Calculated properties

Q: What does vdW-DF3-opt2 give for Cu2Al (I4/mmm) (on the lattice of Au2Al)?
A: The minimum optical phonon frequency ω_min at the Γ point (imaginary modes negative) is 73.10 cm⁻¹.

Task: estimate the GLLB-SC result for GePt3Si2TiZr2 (Imm2, no. 44).
Answer: calculated min. direct gap 1.797 eV

Task: estimate the DFT (PBEsol) result for AlAu (P-6m2, no. 187) (periodic 3/3 multilayer).
Answer: DOS within ~0.4 eV of EF 0.339 states/eV per atom, Drude plasma energy ħω_p averaged over directions 7.195 eV, free-carrier plasma energy in the ab plane 7.455 eV, Drude plasma energy ħω_p along the c axis 6.645 eV, direction-averaged resistivity scaling figure of merit (ρ0λ) 10.03 10⁻¹⁶ Ω m² and product of resistivity and electron mean free path in the ab plane 9.105 10⁻¹⁶ Ω m²

Q: What does DFT (PBEsol) give for CGeSi4 (Cm, no. 8)?
A: The minimum optical phonon frequency ω_min at the Γ point (imaginary modes negative) is 98.83 cm⁻¹.